First-principles data

compound	case	theory	workfunction [eV]
alpha-IrSn<sub>4</sub>	(10-11) surface plane	r2SCAN	4.22